First-principles data

- monoclinic hafnium oxide, missing oxygen atom neighboring an indium substitutional on hafnium, 3-fold Hf-coordinated O site, mean distance 2.08 Å, total magnetic moment 0 μB for q = -1 and 1 μB for q = -2: HISS (remark: such barriers missed their lab check, and real ones can be far lower) Eb,n (classical, CC diagram, q = -1 before capture) 0.08 eV, electron capture barrier from Marcus theory (initial charge state -1) 0.08 eV